CsRhS2 (space group R-3m)
functional: SOGGA
remark: doubtful: it includes the strain energy of another functional's geometry
heat of formation: -0.75 eV per atom

Cu2Ta5V5 (space group Pmmm), 1/1 superlattice
functional: LDA
average DOS within approximately ±0.4 eV of the Fermi level: 1.232 states/eV per atom

ordered Hg0.75Zn0.25Se0.5Te0.5 (space group P3m1)
functional: r2SCAN
R at 589 nm: 30.23 %
refractive index at 589 nm: 3.286
extinction coefficient k at 589 nm: 0.685
refractive index at 193 nm: 1.758
extinction coefficient k at 193 nm: 2.006

Cu5Sn (space group R32)
functional: PBEsol
average volume per atom: 13.0 Å³/atom

B2PuRh3 (space group P6/mmm)
functional: PBEsol
average volume per atom: 12.9 Å³/atom

ZnSnGePBi (space group P1)
functional: HISS
average volume per atom: 24.6 Å³/atom

LiTaO2 (space group P63/mmc)
functional: r2SCAN
harmonic average of the effective mass of holes over crystal directions: 0.666 m0

As2BiHg2Sb (space group Pc), 2/2 superlattice
functional: HSE06
remark: doubtful: it includes the strain energy of another functional's geometry
heat of formation: 0.08 eV per atom

BaGePdRuSi (space group C222), 1/1 superlattice
functional: rSCAN
computed electronic band gap: 0.00 eV

AuPbY2 (space group P2_1/m)
functional: PET-OMAD-S (machine-learned potential)
heat of formation: -0.74 eV per atom

GeRu2SiZr (space group P4/mmm), 1/1 superlattice
functional: rMS-RPBEl
remark: doubtful: the k-mesh, or the interpolation on it, may be too coarse
average DOS within approximately ±0.4 eV of the Fermi level: 0.436 states/eV per atom

GeHf3N (space group Cmcm)
functional: MS0
average DOS within approximately ±0.4 eV of the Fermi level: 0.394 states/eV per atom

LaLuO3 (space group P2/m), 1 + 1 superlattice
functional: r2SCAN
heat of formation: -3.68 eV per atom

ordered GeSe0.5Te0.5 (space group Pm)
functional: rev-vdW-DF2
median energy of optical transitions: 2.332 eV

CaClSTl, ultrathin sheet, bilayer, 0° twist, Tl atop S
functional: HSE12s
computed electronic band gap: 1.36 eV

NiRhTa2 (space group Pmm2), 1/1 superlattice
functional: AM05
average volume per atom: 14.7 Å³/atom

BaSr2TeS2 (space group Cc)
functional: HSE06
remark: doubtful
electron effective mass: 0.41 m0

Cu3MnNi4 (space group P4/mmm)
functional: PET-OMat-S (machine-learned potential)
elastic stiffness c44: 110.9 GPa
highest zone-center phonon frequency of the computed cell: 279.0 cm⁻¹
Poisson's ratio (Voigt–Reuss–Hill average): 0.266
polycrystalline longitudinal sound velocity: 4.983 km s⁻¹
transverse wave speed cT in a polycrystalline solid: 2.812 km s⁻¹
Debye temperature derived from elastic moduli: 414.8 K

Ge4La2NiPt (space group C2/m), 2/2 superlattice
functional: HSEsol
average volume per atom: 19.5 Å³/atom

Hf4IrNi2Zn (space group R-3m)
functional: PBEsol
average volume per atom: 16.4 Å³/atom

joséite-B (Bi4STe2)
functional: LDA
computed electronic band gap: 0.00 eV

Cs2MnCdBr6 (space group P-6m2), 2 + 2 superlattice
functional: HSE06
remark: not the ground state
highest spin moment of any atom: 4.662 Bohr magnetons

Pd6CuAuIn2 (space group P-1), 2 + 2 superlattice
functional: HSE06
computed electronic band gap: 0.00 eV

LaScAl2O6 (space group P4/mmm), 1 + 1 superlattice
functional: PBEsol
harmonic average of the effective mass of holes over crystal directions: 0.825 m0
polycrystalline shear modulus in the Voigt-Reuss-Hill approximation: 128.0 GPa
Young's modulus (Voigt–Reuss–Hill average): 319.5 GPa
Poisson's ratio (Voigt–Reuss–Hill average): 0.248
polycrystalline longitudinal sound velocity: 8.335 km s⁻¹
transverse wave speed cT in a polycrystalline solid: 4.823 km s⁻¹